Within r2SCAN meta-GGA, Sc3B3N in P-3m1 (no spin) is found to have a ρ of 3.74 g/cc, a cohesive energy per atom of 6.23 eV atom⁻¹ and a density of states at the Fermi energy of 0.299 per eV per atom.
Within DFT (PBEsol), Ni2GaAs in Pmn21 is found to have a ρ of 8.26 g/cc, a formation energy ΔEcp relative to the most competing phases of 14 meV atom⁻¹ and a density of states at the Fermi energy of 0.32 per eV per atom.
Within r2SCAN+rVV10, NaInCl2 in Cm is found to have a ρ of 3.28 g/cc, a formation energy ΔEcp relative to the most competing phases of 57 meV atom⁻¹ and a cohesive energy per atom of 3.12 eV atom⁻¹.
Within r2SCAN meta-GGA, BaCu2S2 in I4/mmm is found to have a ρ of 5.71 g/cc, a formation energy ΔEcp relative to the most competing phases of 12 meV atom⁻¹ and a cohesive energy per atom of 4.26 eV atom⁻¹.
K2MnV2O7 in P-421m was studied in r2SCAN+U, where its ρ equals 2.81 g/cc and its formation energy ΔEcp relative to the most competing phases equals -13 meV atom⁻¹.
Ca2Sn3O8 in C2/m was studied in r2SCAN meta-GGA, where its ρ equals 5.20 g/cc, its formation energy ΔEcp relative to the most competing phases equals 17 meV atom⁻¹ and its cohesive energy per atom equals 5.16 eV atom⁻¹.
Within r2SCAN meta-GGA, LuFe3CoAs12 in R-3 is found to have a ρ of 7.70 g/cc, a formation energy ΔEcp relative to the most competing phases of 43 meV atom⁻¹ and a cohesive energy per atom of 3.68 eV atom⁻¹.
AgCdGaTeSe2 in C2221 was studied in r2SCAN meta-GGA, where its ρ equals 5.68 g/cc, its formation energy ΔEcp relative to the most competing phases equals 23 meV atom⁻¹ and its cohesive energy per atom equals 2.89 eV atom⁻¹.